Computed values

1. ordered In0.5Al0.5P (P-4m2, no. 115), Cr(Al) center: DD-RSH-CAM (remark: this method missed its lab check) q_max (stable charge states) 0.00 e, lowest stable defect charge state -1 e
2. rhombohedral dibismuth tritelluride, Mn(Bi) center: r2SCAN+rVV10 with HSE06 band edges (remark: a further charge may be stable; this method missed its lab check) q_max (stable charge states) 0.00 e, lowest stable defect charge state -1 e
3. ordered Mg0.5Zn0.5Se (P-4m2, no. 115), C(Zn) center, ordered phase of the alloy: HSE06 hybrid DFT q_max (stable charge states) 2 e, lowest stable defect charge state -1 e
4. 1T-hafnium(IV) sulfide (P-3m1, no. 164), Sr(Hf) center: HSE06 hybrid DFT q_max (stable charge states) 2 e, lowest stable defect charge state -2 e
5. rhombohedral yttrium oxide fluoride, Pt(i) center: DD-RSH-CAM (remark: a further charge may be stable; a lower state may be missing; this method missed its lab check) q_max (stable charge states) 4 e, lowest stable defect charge state 0.00 e
6. CaF2 (Fm-3m), C on F's site: DD-RSH-CAM q_max (stable charge states) 5 e, lowest stable defect charge state -3 e
7. InAl3P4 (P-43m), Sb on In's site, an ordered alloy: DD-RSH-CAM q_max (stable charge states) 2 e, lowest stable defect charge state -1 e
8. ordered AlSb0.75As0.25 (P-43m, no. 215), Ru(i) center, ordered phase of the alloy: r2SCAN+rVV10 with HSE06 band edges (remark: a lower state may be missing) q_max (stable charge states) 2 e